Simulation summary

PBEsol+DMFT run on Ni4Co (100) surface in C2/m, #12, slab thickness = 3.5 Å finished: largest lasting moment of a d shell in the paramagnet = 1.637 μB, largest instantaneous moment of a d shell = 1.883 μB, mass enhancement of the quasiparticles = 4.390
PBEsol+DMFT run on YMn2Ga4 in I4/mmm finished: largest lasting moment of a d shell in the paramagnet = 2.822 μB, largest instantaneous moment of a d shell = 3.194 μB
PBEsol+DMFT run on Mn3Ga4 in R-3m, neutral Mn vacancy (14-fold site), 28-atom cell finished: largest lasting moment of a d shell in the paramagnet = 2.582 μB, largest instantaneous moment of a d shell = 2.990 μB
PBEsol+DMFT run on V2NbC2 in R-3m, #166, neutral vacant carbon site (Va_C), 35-atom simulation cell finished: largest lasting moment of a d shell in the paramagnet = 0.231 μB, largest instantaneous moment of a d shell = 1.817 μB
PBEsol+DMFT run on MoReV2S8 in Pmm2, #25 finished: largest lasting moment of a d shell in the paramagnet = 0.274 μB, largest instantaneous moment of a d shell = 1.786 μB
PBEsol+DMFT run on ordered TiIn0.5Al0.5 (110) surface in P4/mmm, #123, slab thickness = 4.1 Å finished: largest lasting moment of a d shell in the paramagnet = 0.780 μB, largest instantaneous moment of a d shell = 1.779 μB, mass enhancement of the quasiparticles = 1.998
PBEsol+DMFT run on CuAg2Co2 (11-20) surface in R3m, #160, slab thickness = 4.0 Å finished: largest lasting moment of a d shell in the paramagnet = 1.822 μB, largest instantaneous moment of a d shell = 1.937 μB
PBEsol+DMFT run on AgCr2S4 (001) surface in C2/m, #12, slab thickness = 10.5 Å finished: largest lasting moment of a d shell in the paramagnet = 2.366 μB, largest instantaneous moment of a d shell = 2.809 μB
PBEsol+DMFT run on AlFe5 in P4/mmm, #123, silicon-on-aluminum substitution (SiAl), on 1 of 4 sublattice sites finished: largest lasting moment of a d shell in the paramagnet = 1.980 μB, largest instantaneous moment of a d shell = 2.424 μB
PBEsol+DMFT run on Mg2Co3Ga in P63/mmc finished: largest lasting moment of a d shell in the paramagnet = 0.623 μB, largest instantaneous moment of a d shell = 1.481 μB, mass enhancement of the quasiparticles = 2.061
PBEsol+DMFT run on NiFe5Hf6 in C2/m, #12, osmium-on-iron substitution (OsFe) (site 2 of 3), on 1 of 10 sublattice sites finished: largest lasting moment of a d shell in the paramagnet = 0.306 μB, largest instantaneous moment of a d shell = 1.683 μB
PBEsol+DMFT run on iron monoboride (FeB) in Cmcm, #63, rhodium-on-iron substitution (RhFe), on 1 of 12 sublattice sites finished: largest lasting moment of a d shell in the paramagnet = 1.123 μB, largest instantaneous moment of a d shell = 1.950 μB
PBEsol+DMFT run on Zn5VHf6 (010) surface in Cmmm, #65, slab thickness = 13.9 Å finished: largest lasting moment of a d shell in the paramagnet = 0.474 μB, largest instantaneous moment of a d shell = 1.886 μB, mass enhancement of the quasiparticles = 1.084
PBEsol+DMFT run on dicobalt germanide (Co2Ge) in P4/nmm, #129, neutral cobalt-on-germanium antisite defect (CoGe), 24-atom simulation cell finished: largest lasting moment of a d shell in the paramagnet = 0.936 μB, largest instantaneous moment of a d shell = 1.680 μB
PBEsol+DMFT run on W2VSnS8 in Cm, Cr substituting for W (site 1 of 2), 1 in 4 finished: largest lasting moment of a d shell in the paramagnet = 1.119 μB, largest instantaneous moment of a d shell = 2.311 μB
PBEsol+DMFT run on NiFe3Ir3 in Cmcm, #63 (remark: not the ground state) finished: largest lasting moment of a d shell in the paramagnet = 1.904 μB, largest instantaneous moment of a d shell = 2.388 μB